Crystal, Symmetry, Method, Theoretical lowest direct bandgap [eV]
ZnSb2O4, P42/mbc, HSE, 3.65